Compound & Symmetry & System & Functional & Remark & Result \\
\hline
monoclinic PdCu$_5$Sn$_2$ & No. 6 & uniaxial ε_[100] = +1%, ε$_⊥$ = 0 & DFT (PBEsol) & - & density of states within about 0.2 eV of the Fermi level 0.303 states/eV per atom; energy relative to the unstrained cell 0.765 meV/atom; uniaxial stress, positive in tension 1.772 GPa \\
CdHgAsCl & R3m & at 1 GPa & DFT (PBEsol) & - & density of states within about 0.2 eV of the Fermi level 0.136 states/eV per atom \\
trigonal Li$_3$Ag$_3$PAs & No. 156 & uniaxial ε_[0001] = +1%, ε$_⊥$ = 0 & DFT (PBE) & - & density of states within about 0.2 eV of the Fermi level 0.042 states/eV per atom \\
GeScInSe4 & I-4m2 & - & AM05 & doubtful & density of states within about 0.2 eV of the Fermi level 0.212 states/eV per atom \\